AlGaO3(0001) surface (R-3), 17.7 Å slab
functional: DFT (PBEsol)
surface energy γ: 1.12 J m⁻²

Ga2In2P3As (Pmm2), neutral missing indium atom (next to 2 As and 2 P), 32-atom cell, chemical potentials of the pure elements
functional: DFT (PBE)
remark: doubtful: it includes the strain energy of another functional's geometry
E_f: 2.63 eV

Bi2S3 (R-3m), antimony-on-sulfur substitution (3-fold site), doped with 4.76% antimony
functional: r²SCANh
remark: doubtful
total spin magnetic moment of the cell: 0.250 μB
maximum atom-resolved spin moment: 0.049 μB

Li2ICl (P4/mmm)
functional: rSCAN
remark: doubtful: it includes the strain energy of another functional's geometry
mixing enthalpy with respect to Fm-3m LiCl and Fm-3m LiI: 83.87 meV/atom

Al4PAs3 (Cm), (010) surface, 10.0 Å film
functional: HSE06@PBE
computed energy gap: 1.52 eV

Mg3CdO4 (Amm2)
functional: PBE0
computed energy gap: 3.91 eV

orthorhombic RuB2, neutral interstitial oxygen, 24-atom simulation cell, B-rich chemical potentials
functional: MACE-MPA-0 (machine-learned potential)
E_f: 1.33 eV

Cd2SSe (P3m1), gallium-on-cadmium substitution (next to 1 S and 3 Se), substitution level 1/18
functional: DFT (LDA)
remark: doubtful: it includes the strain energy of another functional's geometry
ΔE_sub: 0.59 eV

SnGe3 (R3m), neutral missing tin atom, 28-atom simulation cell, Sn-rich chemical potentials
functional: PBE+D3(BJ)
remark: doubtful: it includes the strain energy of another functional's geometry
E_f: 1.45 eV

wurtzite BN(11-20) surface, 8.9 Å slab
functional: DFT (PBEsol)
average nearest-neighbor distance: 1.507 Å
extent of the slab's atomic coordinates along the surface normal: 7.545 Å
shortest interatomic distance: 1.414 Å

TiO2(10-11) surface (P6222), 7.8 Å slab
functional: HSEsol
computed minimum direct band gap: 5.155 eV
experimental value: bulk TiO2 (anatase, I41/amd): smallest direct gap = 3.5 eV

WLa2O6 (R-3)
functional: HSE06@PBE
computed minimum direct band gap: 4.885 eV

MoWS2Se2 (P3m1)
functional: PBE+D3(BJ)
lattice parameter a: 3.214 Å
lattice constant c: 12.40 Å

SnO2, slab model of the (010) surface, ca. 12 Å thick, outermost oxygen exchanged for sulfur
functional: LAK
conduction band minimum below the vacuum level: 5.64 eV

GeC3Si6 (Cm), neutral Si vacancy (site 5 of 6), 30-atom cell, from the pure elements
functional: DFT (PBEsol)
E_f: 1.25 eV

In2SeS (Pmn21)
functional: DFT (PBEsol)
directionally averaged hole effective mass (harmonic mean): 0.283 m_0
Voigt–Reuss–Hill shear modulus: 19.85 GPa
polycrystalline Young's modulus (Hill): 49.57 GPa
polycrystalline Poisson's ratio ν (Hill average): 0.248
polycrystalline longitudinal sound velocity: 3.196 km/s

CaCl2-type GeO2 (Pnnm), neutral Ge vacancy, under -1% of biaxial strain in the (100) plane, 24-atom cell
functional: DFT (PBEsol)
average outward relaxation of the first-neighbor shell around the defect: 0.052 Å
largest displacement magnitude among host-lattice atoms: 0.074 Å

SiSn(100) surface (Imm2), 8.4-Å-thick slab passivated with hydrogen
functional: hybrid DFT (HSE06)
computed minimum direct band gap: 1.738 eV

HfO2(100) surface (P42/nmc), 8.9 Å slab
functional: vdW-DF-cx
surface energy γ: 1.90 J m⁻²

TiHfSi4(110) surface (F222), 8.5 Å slab
functional: DFT (PBE)
surface energy γ: 2.10 J m⁻²

Hf2CSn MAX phase (P63/mmc)
functional: DFT (r2SCAN)
average DOS within approximately ±0.4 eV of the Fermi level: 0.331 states/eV per atom

Sn2GeSiO8 (Cmm2)
functional: rigid-ion Morse (force field)
volume per atom: 10.4 Å³/atom

NbW3Se2S2Te4 (Pm)
functional: PBE+D3(BJ)
mean Se–neighbor distance (3 nearest neighbors): 2.554 Å
mean S–neighbor distance (3 nearest neighbors): 2.424 Å

BiSbTe3, two-dimensional crystal, in-plane strain εxx = εyy = +0.8%
functional: DFT (PBE)
E_vac − E_VBM: 5.14 eV